DFT results

When Ba3Mg3Zn2 [Cmcm] is calculated with r²SCAN, the field gradient Vzz (Zn) is -1.69 ×10²¹ V/m², the quadrupole coupling size (Zn) is 4.99 MHz and the highest NQR line (Zn) is 1.47 MHz. We ran r²SCAN on Y3TaO7 [Cmcm] and found that its gap slope with pressure is -0.5 meV/GPa, its computed gap slope with log volume is 0.09 eV, its computed least direct gap slope with log volume is 1.22 eV and its hydrostatic bulk modulus is 172 GPa. We ran r²SCAN on the Mössbauer hyperfine parameters of 193Ir in BaRhIrGe2 [I-4m2] and found that its isomer shift against Ir metal (Ir) is -0.38 mm/s. We ran r²SCAN on HfRu2RhB [P4/mmm] and found that its colour CIELAB (L*) is 73, its colour CIELAB (a*) is 2, its colour CIELAB (b*) is -5 and its colour CIELAB (C*) is 6. When Hf2TiC2 [Pmmn] is calculated with r²SCAN, the computed band gap with spin-orbit coupling is 0.00 eV. When TaNi4Al5 [P4/mmm] is calculated with r²SCAN, the width of hyperbolic range is 0.00 eV and the mean interband ε2 from 800 to 2500 nm is 30. When Rb3BaNi2F9 [P-3m1] is calculated with r2SCAN+U, the energy above hull is 60 meV/atom and the density is 4.50 g/cm³. When Ca6Ge2O [P21/c] is calculated with r²SCAN, the mean Bader charge (Ca) is 1.29 e, the mean Bader charge (Ge) is -2.59 e and the mean Bader charge (O) is -1.57 e. We ran r²SCAN on Pb2CuPaS5 [Cmc21] and found that its field gradient Vzz (Cu) is 3.85 ×10²¹ V/m², its field gradient's asymmetry (Cu) is 0.93, its quadrupole coupling size (Cu) is 20.5 MHz, its highest NQR line (Cu) is 11.6 MHz, its field gradient Vzz (Pa) is 22.9 ×10²¹ V/m² and its field gradient's asymmetry (Pa) is 0.28. When LiZr3Se6 [P-3m1] is calculated with r2SCAN+rVV10, the states at the Fermi level per eV per atom of its element (Zr 4d) is 0.72 and the states at the Fermi level per eV per atom of its element (Se 4p) is 0.091. We ran r²SCAN on Nb9Mo [P21/m] and found that its mean Bader charge (Nb) is 0.08 e and its mean Bader charge (Mo) is -0.69 e. We ran r2SCAN+rVV10 on Ba4AuSe3 [Pmmm] and found that its magnetisation is 0.016 T and its spin polarisation at Fermi level is 15 %. We ran r2SCAN+U on Ba3Fe2TiO9 [P63mc] and found that its electrons per atom (filled shells, Ba 5p) is 5.9, its band centre from the valence band top (filled shells, Ba 5p) is -10.32 eV, its electrons per atom (filled shells, Fe 3d) is 5.6, its band centre from the valence band top (filled shells, Fe 3d) is -5.63 eV, its electrons per atom (filled shells, Ti 3d) is 2.0 and its band centre from the valence band top (filled shells, Ti 3d) is -2.96 eV. We ran HSE06 on SrNiCoF6 [P-31c] and found that its computed band gap is 5.20 eV. When the Mössbauer hyperfine parameters of 121Sb in Ba10Bi3Sb3 [P-62m] is calculated with r2SCAN+rVV10, the isomer shift against InSb (Sb) is 1.04 mm/s, the quadrupole coupling (Sb) is -3.02 mm/s, the field gradient Vzz (Sb) is 6.88 ×10²¹ V/m² and the field gradient's asymmetry (Sb) is 0.34. We ran r2SCAN+U on Ba2Mn(HPO4)2(H2PO4)2 [P21/c] and found that its electron mass (at 11° from [10−1]) is 0.46 m_e, its electron mass (along b) is 0.48 m_e and its electron mass (at 31° from [101]) is 0.51 m_e. When Sr4Zn3Ga [Pmm2] is calculated with r²SCAN, the bulk modulus is 28 GPa. We ran r²SCAN on Sr6Au5Sn [Immm] and found that its volume is 28.6 Å³ per atom. We ran r²SCAN on ScRu4Ge3 [I4/mmm] and found that its interband ε2 (0.5 eV) is 9.6, its interband ε2 (0.75 eV) is 4.7, its interband ε2 (1 eV) is 5.3, its interband ε2 (1.25 eV) is 11, its interband ε2 (1.5 eV) is 14 and its interband ε2 (2 eV) is 16. When RbK2UBr6 [R3] is calculated with HSE06, the computed least direct gap is 3.11 eV. When CaAu3In2 [P6/mmm] is calculated with r²SCAN, the interband ε2 (3 eV) is 8.4 and the interband ε2 (5 eV) is 4.3. We ran r2SCAN+rVV10 on Li2SrSnBr6 [C2/c] and found that its mean Bader basin volume (Li) is 3.9 Å³, its mean Bader basin volume (Sr) is 19.5 Å³, its mean Bader basin volume (Sn) is 24.3 Å³ and its mean Bader basin volume (Br) is 43.3 Å³. We ran r²SCAN on YAsO3 [P21/m] and found that its distance to the next valence band is 0.00 eV. When LiCoPtS4 [Imma] is calculated with r²SCAN, the volume is 17.1 Å³ per atom.